inverse perovskite Ca$_{3}$OPb, under 3 GPa by DFT-PBEsol → frequency of the lowest Γ-point optical mode (negative values denote imaginary frequencies) 103.5 cm-1
N$_{2}$Nb$_{4}$O (space group P$\bar{6}$m2) by MACE-MPA-0 (machine-learned potential) → frequency of the lowest Γ-point optical mode (negative values denote imaginary frequencies) -277.9 cm-1
PbS$_{2}$Zn (space group R$\bar{3}$m) by PET-MAD-S 1.6 (machine-learned potential) → frequency of the lowest Γ-point optical mode (negative values denote imaginary frequencies) -30.41 cm-1
Se$_{2}$Ta, two-dimensional crystal by MACE-MPA-0 (machine-learned potential) → frequency of the lowest Γ-point optical mode (negative values denote imaginary frequencies) 130.2 cm-1
K4PtNiH4 (space group P4/mmm) by DFT-PBE → frequency of the lowest Γ-point optical mode (negative values denote imaginary frequencies) 28.89 cm-1
WPI, sheet by MACE-MPA-0 (machine-learned potential) → frequency of the lowest Γ-point optical mode (negative values denote imaginary frequencies) 100.9 cm-1
AgAl$_{2}$Co (space group P4/mmm) by MACE-MPA-0 (machine-learned potential) (remark: not the ground state) → frequency of the lowest Γ-point optical mode (negative values denote imaginary frequencies) 120.2 cm-1
CsLi$_{3}$S$_{2}$ (space group P$\bar{3}$m1) by DFT-PBE → frequency of the lowest Γ-point optical mode (negative values denote imaginary frequencies) -55.54 cm-1
Y2CdSe4 (space group P3m1), at 1 GPa by SevenNet-0 (machine-learned potential) → frequency of the lowest Γ-point optical mode (negative values denote imaginary frequencies) -27.94 cm-1
CaCl2-type Br$_{2}$Ca (space group Pnnm), biaxial ε$_{∥}$ = -1.2%, (100) plane by DFT-PBEsol → frequency of the lowest Γ-point optical mode (negative values denote imaginary frequencies) 38.32 cm-1
HfSe$_{4}$Zr (space group C2/m), sheared by +6.75% between the [010] and [001] axes by PET-OMat-S+D3(BJ) (machine-learned potential) → frequency of the lowest Γ-point optical mode (negative values denote imaginary frequencies) 59.92 cm-1
B1 CdS, biaxial ε$_{∥}$ = +4.5%, (001) plane by MACE-MPA-0 (machine-learned potential) → frequency of the lowest Γ-point optical mode (negative values denote imaginary frequencies) -70.94 cm-1
Ba$_{3}$O$_{9}$SnTi$_{2}$ (space group Cmm2) by rigid-ion Morse (force field) (remark: doubtful) → frequency of the lowest Γ-point optical mode (negative values denote imaginary frequencies) 94.23 cm-1
Co$_{3}$FeNi (space group R3m) by MEAM (force field) → frequency of the lowest Γ-point optical mode (negative values denote imaginary frequencies) 84.25 cm-1
Ba$_{2}$P$_{2}$Pb (space group P$\bar{4}$m2) by DFT-PBE → frequency of the lowest Γ-point optical mode (negative values denote imaginary frequencies) 33.34 cm-1
B2 RuSc (space group Pm$\bar{3}$m), biaxial ε$_{∥}$ = +3%, (111) plane by DFT-PBEsol → frequency of the lowest Γ-point optical mode (negative values denote imaginary frequencies) 200.3 cm-1
GeS (space group R3m) by DFT-PBE → frequency of the lowest Γ-point optical mode (negative values denote imaginary frequencies) 125.2 cm-1
Pb2ZrTiO6 (space group Amm2) by SevenNet-0 (machine-learned potential) → frequency of the lowest Γ-point optical mode (negative values denote imaginary frequencies) 42.74 cm-1
Cd2PbSnS4 (space group Cmmm) by DFT-PBEsol → frequency of the lowest Γ-point optical mode (negative values denote imaginary frequencies) 44.97 cm-1
Mg6CdO7 (space group R-3m) by MACE-MPA-0 (machine-learned potential) → frequency of the lowest Γ-point optical mode (negative values denote imaginary frequencies) 73.35 cm-1
AlB2-type MgB2 (space group P6/mmm) by BLYP → frequency of the lowest Γ-point optical mode (negative values denote imaginary frequencies) 311.1 cm-1
antifluorite Rb$_{2}$S (space group Fm$\bar{3}$m) by DFT-PBEsol → frequency of the lowest Γ-point optical mode (negative values denote imaginary frequencies) 82.30 cm-1
Al$_{7}$Ni (space group I4/mmm), biaxial ε$_{∥}$ = +2.4%, (001) plane by DFT-PBEsol → frequency of the lowest Γ-point optical mode (negative values denote imaginary frequencies) 54.95 cm-1
Li2NaAs (space group Fm-3m) by SCAN → frequency of the lowest Γ-point optical mode (negative values denote imaginary frequencies) 164.6 cm-1